First-principles data

r²SCAN+SOC gives orthorhombic intermetallic Ca₂₀InHg₁₁ (space group Cmm2) a density of states within about 0.4 eV of the Fermi level of 0.789 states/eV per atom.
r²SCAN gives tetragonal Cl1 F1 Rb1 (space group I4/mmm) a lattice constant a of 3.977 Å and a lattice constant c of 18.70 Å.
r²SCAN predicts that orthorhombic Al2 In1 P2 Sb1 (space group Imm2) has a hole mass (harmonic mean over directions) of 0.327 m_e.
r²SCAN predicts that a (001) surface slab of intermetallic MoNi₂ (about 8 Å thick ({0001} on the underlying hexagonal axes), with Cu for the outermost Ni) has a density of states within about 0.2 eV of the Fermi level of 0.513 states/eV per atom.
r²SCAN+D3(BJ) gives a neutral Al vacancy defect (site 3 of 4) in trigonal ordered Ga₀.₅Al₀.₅Te₀.₅Se₀.₅ (space group P3m1) (48-atom cell) (remark: doubtful) a net spin moment of the cell of 0.375 μB and a largest spin moment on one atom of 0.029 μB.
DFT-LDA predicts that a Ga-for-Al substitution (site 1 of 6) in trigonal intermetallic RhCu₃Al₆ (space group P3m1) (1 in 18) has a density of states within about 0.4 eV of the Fermi level of 0.200 states/eV per atom.
GGA-PBEsol predicts that monoclinic intermetallic Ca₃Ni₂Ga₃(010) surface (space group C2/m) (4.1 Å film) has a calculated band gap of 0.0 eV.
HSE predicts that the (010) surface of PtPd2Cu (space group Cmcm) (7.7 Å film) (remark: doubtful: it includes the strain energy of another functional's geometry) has a surface energy of 1.5 J/m².